DFT results

| Formula | Method | Remark | Electron barrier height [eV] | Hole barrier height [eV] |
|---|---|---|---|---|
| LaTe(100) (Fm-3m)/Pb2OClF(010) (Cmme) | r2SCAN+rVV10 with HSE06 band edges | this method failed a lab check: a barrier's change between two metals on one substrate | -0.133 | 3.47 |
| YB2(11-20) (P6/mmm)/CdSe(10-10) (P6_3mc) | r2SCAN+rVV10 with HSE06 band edges | this method failed a lab check: a barrier's change between two metals on one substrate | 0.0157 | 1.44 |
| PtS2 monolayer/HfN(100) | r2SCAN+rVV10 with HSE06 band edges | the sheet didn't stay whole; this method failed a lab check: a barrier's change between two contacts, against spectra | 1.05 | 1.60 |
| α-In2Se3 monolayer (octahedral In down)/PtTe2 | r2SCAN+rVV10 with HSE06 band edges | this method failed a lab check: a barrier's change between two contacts, against spectra | -0.447 | 1.99 |